Calculated properties

formula & system & functional & remark & result \\
\hline
adlayer of dmap on Ni/Si-terminated NiSi(111) & 1.54 nm² cell, dmap: 1-dimethylamino-2-propoxide & rev-vdW-DF2 & not checked against measurements; a forced packing, past saturation & average formation energy ΔE_form per adsorbed species at 4.5 adsorbates/nm², with gaseous CH4, H2O, NH3 and H2 as references 3.69 eV \\
atomic Co adlayer on Si-terminated CoSi2(111) & surface cell area 1.12 nm² & r²SCAN+rVV10//rev-vdW-DF2 & not checked against measurements; lies above a mixture of thinner and denser layers in rev-vdW-DF2 & mean formation energy per adsorbate under Co-rich conditions (μ_Co of the bulk solid) at 10.8 nm⁻² 0.36 eV \\
atomic F adlayer on Si-terminated Mo5Si3(110) & surface cell area 1.01 nm² & RPBE//rev-vdW-DF2 & not checked against measurements; the surface itself rearranges; at best metastable in rev-vdW-DF2; may be far too high, as forms that rebuild the surface were set aside & integral formation energy per adsorbate at 17.9 nm⁻², referred to gaseous F2 -3.06 eV \\
F-adsorbed γ-TiAl(110), Al-terminated & surface cell area 1.37 nm² & rev-vdW-DF2 & not checked against measurements; the surface itself rearranges; may be far too high, as forms that rebuild the surface were set aside & integral formation energy per adsorbate at 23.4 nm⁻², referred to gaseous F2 -4.44 eV \\
H adlayer on the Rh(211) surface & surface cell area 1.07 nm² & rev-vdW-DF2 & - & integral formation energy per adsorbate at 20.6 nm⁻², referred to gaseous H2 -0.41 eV; integral formation energy per adsorbate at 22.5 nm⁻², referred to gaseous H2 -0.37 eV; integral formation energy per adsorbate at 23.4 nm⁻², referred to gaseous H2 -0.36 eV \\
atomic F adlayer on Si-terminated NbSi2(10-12) & surface cell area 1.53 nm² & r²SCAN+rVV10//rev-vdW-DF2 & not checked against measurements & integral formation energy per adsorbate at 0.7 nm⁻², referred to gaseous F2 -4.22 eV; integral formation energy per adsorbate at 2.0 nm⁻², referred to gaseous F2 -4.24 eV \\
F adlayer on the Si-terminated C54 TiSi2(111) surface & surface cell area 1.36 nm² & RPBE//rev-vdW-DF2 & not checked against measurements; the surface itself rearranges; at best metastable in rev-vdW-DF2; lies above a mixture of thinner and denser layers in rev-vdW-DF2; may be far too high, as forms that rebuild the surface were set aside & integral formation energy per adsorbate at 13.2 nm⁻², referred to gaseous F2 -3.55 eV \\
Me-amd-covered Al/Sc-terminated Al3Sc(111) & 2.03 nm² cell, Me-amd: N,N'-dimethylacetamidinate & r²SCAN+rVV10//rev-vdW-DF2 & not checked against measurements; a forced packing, past saturation & E_f/adsorbate (mean) at 4.4 per nm², gas references CH4, NH3 and H2 4.52 eV \\
SiH3/Mo(111) & surface cell area 1.2 nm² & optB88-vdW//rev-vdW-DF2 & - & E_form per adsorbate (mean, 0.8 nm⁻², reference states SiH4(g), H2(g)) -2.37 eV; E_form per adsorbate (mean, 5.0 nm⁻², reference states SiH4(g), H2(g)) -2.65 eV; E_form per adsorbate (mean, 5.8 nm⁻², reference states SiH4(g), H2(g)) -2.67 eV \\
adlayer of tmm on Ru(0001) & 1.02 nm² cell, tmm: trimethylenemethane & r²SCAN+rVV10//rev-vdW-DF2 & - & E_form per adsorbate (mean, 1.0 nm⁻², reference states CH4(g), H2(g)) 2.30 eV; E_form per adsorbate (mean, 2.0 nm⁻², reference states CH4(g), H2(g)) 2.47 eV; E_form per adsorbate (mean, 2.9 nm⁻², reference states CH4(g), H2(g)) 2.56 eV; E_form per adsorbate (mean, 3.9 nm⁻², reference states CH4(g), H2(g)) 2.75 eV \\
phosphorus adatom layer on the silicon-terminated (112) surface of the tetragonal polymorph of MoSi2 & surface cell area 1.24 nm² & rev-vdW-DF2 & not checked against measurements; the surface itself rearranges; may be far too high, as forms that rebuild the surface were set aside & E_form per adsorbate (mean, 14.5 nm⁻², reference states PH3(g), H2(g)) -0.55 eV \\
SiH3/W(110) & surface cell area 1.14 nm² & RPBE//rev-vdW-DF2 & - & E_form per adsorbate (mean, 0.9 nm⁻², reference states SiH4(g), H2(g)) -1.83 eV; E_form per adsorbate (mean, 3.5 nm⁻², reference states SiH4(g), H2(g)) -2.00 eV; E_form per adsorbate (mean, 4.4 nm⁻², reference states SiH4(g), H2(g)) -1.87 eV \\
I/Ti5Si3(0001) adlayer system with atomic I on the mixed Si/Ti termination & surface cell area 1.44 nm² & optB88-vdW//rev-vdW-DF2 & not checked against measurements; the program warned about an electronic state & integral formation energy per adsorbate at 0.7 nm⁻², referred to gaseous I2 -2.93 eV; integral formation energy per adsorbate at 1.4 nm⁻², referred to gaseous I2 -2.94 eV \\
adlayer of CuCp on Cu(111) & surface cell area 1.41 nm² & r²SCAN+rVV10//rev-vdW-DF2 & not checked against measurements & adlayer formation energy per adsorbate at 0.7/nm², with bulk Cu, gaseous CH4 and gaseous H2 as reference states 6.39 eV; adlayer formation energy per adsorbate at 1.4/nm², with bulk Cu, gaseous CH4 and gaseous H2 as reference states 6.27 eV; adlayer formation energy per adsorbate at 2.1/nm², with bulk Cu, gaseous CH4 and gaseous H2 as reference states 6.23 eV; adlayer formation energy per adsorbate at 2.8/nm², with bulk Cu, gaseous CH4 and gaseous H2 as reference states 6.26 eV; adlayer formation energy per adsorbate at 3.5/nm², with bulk Cu, gaseous CH4 and gaseous H2 as reference states 6.40 eV; adlayer formation energy per adsorbate at 5.0/nm², with bulk Cu, gaseous CH4 and gaseous H2 as reference states 6.64 eV \\
H/NiAl(110) adlayer system with atomic H on the mixed Al/Ni termination & surface cell area 0.94 nm² & RPBE//rev-vdW-DF2 & not checked against measurements & integral formation energy per adsorbate at 1.1 nm⁻², referred to gaseous H2 -0.18 eV; integral formation energy per adsorbate at 4.3 nm⁻², referred to gaseous H2 -0.18 eV; integral formation energy per adsorbate at 6.4 nm⁻², referred to gaseous H2 -0.14 eV; integral formation energy per adsorbate at 8.5 nm⁻², referred to gaseous H2 -0.12 eV; integral formation energy per adsorbate at 10.7 nm⁻², referred to gaseous H2 -0.08 eV; integral formation energy per adsorbate at 12.8 nm⁻², referred to gaseous H2 -0.05 eV \\
SiH overlayer on ScSi(010) (mixed Sc/Si termination, c < a < b) & surface cell area 1.16 nm² & r²SCAN+rVV10//rev-vdW-DF2 & not checked against measurements; lies above a mixture of thinner and denser layers in rev-vdW-DF2 & E_form per adsorbate (mean, 5.2 nm⁻², reference states SiH4(g), H2(g)) -0.39 eV \\